Calculated properties

hexagonal CuCo (P6_3/mmc), +1.5% biaxial strain in the (0001) plane | DFT-PBEsol | strain along the (0001) plane normal: -0.919 %
hexagonal ordered GaTe0.5S0.5 (P-6m2), -1.5% biaxial strain in the (0001) plane | PBE+D3(BJ) | strain along the (0001) plane normal: 0.844 %
trigonal MoHfCN (P3m1), -2% biaxial strain in the (0001) plane | DFT-PBEsol | strain along the (0001) plane normal: 0.687 %
trigonal SnTaSe4 (P-3m1), -3% biaxial strain in the (0001) plane | PBE+D3(BJ) | strain along the (0001) plane normal: 1.683 %
hexagonal ordered Si0.5Sn0.5 (P6_3mc), +1% biaxial strain in the (0001) plane | DFT-PBE (remark: doubtful) | strain along the (0001) plane normal: -0.415 %
hexagonal diamond silicon, +3.6% biaxial strain in the (0001) plane | DFT-PBEsol | strain along the (0001) plane normal: -1.120 %
trigonal AlGa3N3P (P3m1), -0.75% biaxial strain in the (0001) plane | DFT-PBE | strain along the (0001) plane normal: 0.344 %
rhombohedral Cu2Ni2Co (R-3m), -1.5% biaxial strain in the (0001) plane | DFT-PBEsol | strain along the (0001) plane normal: 0.953 %
RuCoNiAl6 (P-3m1), -1% biaxial strain in the (0001) plane | DFT-PBEsol | strain along the (0001) plane normal: 1.080 %
hexagonal Ga4Ti5 (P6_3/mcm), -1.6% biaxial strain in the (0001) plane | DFT-r2SCAN | strain along the (0001) plane normal: 0.950 %
trigonal Sn2Si4C5Ge (P3m1), +1.5% biaxial strain in the (0001) plane | DFT-PBE | strain along the (0001) plane normal: -0.569 %
trigonal InCu2ScO4 (P-3m1), -3% biaxial strain in the (0001) plane | DFT-r2SCAN | strain along the (0001) plane normal: 1.734 %